Computed values

GeSc2Se2Te2, sheet, -0.5% biaxial strain in its plane; PBEsol (remark: doubtful); work function 5.14 eV